[r2SCAN molecular dynamics] Ge(100)-(2×1), with one H on each dimer atom, recoil ejection of GeH from the surface, kick along the outward normal to the group GeH as a whole, which has 3 Ge-Ge bonds to the surface and whose Ge lies 1.45 Å below the highest atom, 1.28 nm² cell at 0 K, one trajectory after a recoil of 8.04 eV: vertical displacement of GeH at 121.57 fs = 3.51 Å, vertical displacement of GeH at 149.39 fs = 4.01 Å, vertical displacement of GeH at 181.88 fs = 4.51 Å